Computed values

HSE06 on r²SCAN geometries gives an In atom (bonded to 5 O; 3.22 Å from the defect) at an O vacancy with one H 3.6 Å away (charge -1; as H on metal; the missing O was bonded to 2 In and 1 Ga; the metals nearest to the vacant site are Zn at 1.5 Å, In at 1.9 Å, Zn at 2.1 Å, Zn at 2.6 Å and Ga at 3.0 Å) in a-InGaZnO4 model prepared by cooling at 270 K/ps (remark: such values missed their lab check, which had only other elements; a learned potential made the glass; metals trap two of the electrons, and in HSE06 such forms are almost never as stable as charge +1; includes a lasting rearrangement of the glass) a quadrupole coupling C_Q of ¹¹⁵In of 183 MHz.
PBE0-D3(BJ)/SMD//B3LYP-D4 with no outer waters and a literature proton hydration energy gives the acid dissociation [Ru(C2H4NO2)(H2O)4]⁺ ⇌ [Ru(C2H4NO2)(OH)(H2O)3] + H⁺ in water (ligand, in any protonation state: glycinate) (remark: the same calculation in ωB97M-V/SMD missed its lab check; the method's mean absolute error on like measurements is 4.1 log units) a pKa at 25 °C of 13.2.
RPBE//rev-vdW-DF2 predicts that H loss from Ru(C6H6)(chd)* to give Ru(cyclo[CCHCHCHCHCH])(chd)*, with H left adsorbed, on Ru(10-15) already covered by 5.9 adsorbed NH per nm² (1.69 nm² cell, chd: 1,3-cyclohexadiene) (remark: the layer rearranges into a higher form than its reference, and a lower one may exist; the search may have missed a lower arrangement of the layer; the reactant is unbound in this method, so this means little) has an activation barrier from the adsorbed reactant of 0.83 eV.
PW6B95-D3(BJ)//ωB97X-D3(BJ) gives the gas-phase abstraction Ti(CH3)2Cp2 + OH → Ti(CH2)(CH3)Cp2 + H2O (remark: the same calculation in ωB97M-V missed its lab check on transition metals' reaction enthalpies) a reaction enthalpy at 298 K of -86.9 kJ/mol.
r²SCAN+rVV10//rev-vdW-DF2 predicts that the reaction Ni(PF3)4* → Ni(PF3)3* + PF3* on the Al/Ni termination of NiAl(110) precovered by CH3 at 7.3 per nm² (lateral cell area: 1.64 nm²) (remark: the same calculation in rev-vdW-DF2 missed its lab check on clean surfaces' barriers) has an activation barrier from the adsorbed reactant of 1.52 eV, an energy of the transition state relative to the gas-phase reactant of 0.84 eV and an energy of the transition state less that on the clean surface, both relative to the gas of -0.16 eV.
HSE06 gives a Cl_{O} center in C-type yttrium oxide (charge 0, spin 1/2, about C1 symmetry, nucleus: Cl with 4 Y at 2.53 to 2.75 Å and 1 O at 2.89 Å, part of the defect, 2.64 Å from the atom with the most spin) a quadrupole coupling eQVzz/h of ³⁵Cl of -5.41 MHz, a field-gradient asymmetry η of 0.61, a net spin on the atom (in its Voronoi cell) of 0.008 electrons, a net s spin on the atom (in its PAW sphere) of 0.001 electrons, a net p spin on the atom (in its PAW sphere) of 0.002 electrons and a net d spin on the atom (in its PAW sphere) of 0.001 electrons.
r2SCAN predicts that an O atom (bonded to 3 In and 1 Ga; 2.82 Å from the defect) at interstitial H (charge -1; as a hydroxyl; nearest metals In at 2.6 Å, In at 2.6 Å, Zn at 2.8 Å, In at 2.9 Å and Zn at 3.1 Å) in amorphous mixed oxide of indium, gallium and zinc in the atomic proportions 2:1:2 (remark: not checked against measurements; a learned potential made the glass; it may ionize in a larger cell; metals trap two of the electrons, and in HSE06 such forms are almost never as stable as charge +1; without the cell's charged background, about 0.2 eV higher per unit of positive charge; with the core hole its sign may differ) has an initial-state O 1s binding-energy shift (relative to its element's mean in the defect-free film) of -0.39 eV and an initial-state O 1s binding-energy shift (relative to the same atom without the defect) of -0.44 eV.
optB88-vdW//rev-vdW-DF2 gives the reaction AlH2(CH2CHCH2)* → AlH2* + CH2CHCH2* on Al-terminated Ni2Al3(10-11) (remark: this method puts whole depositions too far uphill) a reaction energy (each species adsorbed separately) of -0.44 eV.
ωB97M-V/SMD//B3LYP-D4 predicts that aqueous-phase silicon–nitrogen bond hydrolysis assisted by NH3 in silicon nitride modeled as the Si(NH2)F2-N(SiH3)2 cluster (3 additional explicit H₂O, etchant at 1 mol L⁻¹, associative reaction path) (remark: this method missed its lab check) has an electronic energy of the third intermediate relative to the separated reactants (adduct) of -91.8 kJ/mol, an electronic energy of the fourth transition state relative to the separated reactants (Si-O forms) of -73.6 kJ/mol, an electronic energy of the fourth intermediate relative to the separated reactants (adduct) of -98.3 kJ/mol, an electronic energy of the fifth transition state relative to the separated reactants (H transfer) of -97.0 kJ/mol, an electronic energy of the fifth intermediate relative to the separated reactants (adduct) of -118.9 kJ/mol and an electronic energy of the sixth transition state relative to the separated reactants (H transfer) of -81.1 kJ/mol.
HSE06 ΔSCF gives an N atom (bonded to 2 Si at 1.73 to 1.76 Å and 1 Ga at 1.98 Å; 0.0 Å from the defect's centre; 1.3 Å into the amorphous Si3N4 from the interface at the Ga face (0001) of GaN) at an N dangling bond (backed by two Si and one Ga) (charge +1; 1.3 Å into the amorphous Si3N4 from the interface at the Ga face (0001) of GaN) in a stack of Si3N4 on the polar faces of GaN (remark: atoms' shifts narrowly missed their lab check; one small model of the interface; includes a wider rearrangement of the stack; includes this model's interface dipole) a core-level N 1s binding-energy shift (relative to the mean line inside the GaN without the defect) of 0.40 eV.
B3LYP-D4/C-PCM gives the third intermediate in the aqueous cleavage of the Si-O bond of Si(C(CH3)3)(OH)2-OSiH3 (a cluster model of a low-k film or a silane's monolayer) by H3PO4 (3 further explicit waters, etchant at 1 mol/L, associative path; at this point: adduct) a Si-O distance (bond to the leaving group) of 2.053 Å.
harmonic transition-state theory on r²SCAN+rVV10//rev-vdW-DF2 gives SiFI2* dissociation to SiI2* and F* on NiSi(010) with mixed Ni/Si termination (indexed with b < a < c) (remark: the same calculation in rev-vdW-DF2 missed its lab check on barriers; further bonds break past the saddle) a log10 of the forward rate constant in s⁻¹ (200 °C) of 5.8, a log10 of the forward rate constant in s⁻¹ (300 °C) of 7.0, a log10 of the forward rate constant in s⁻¹ (400 °C) of 7.8 and a log10 of the backward rate constant in s⁻¹ (300 °C, per site at unit coverages) of -0.8.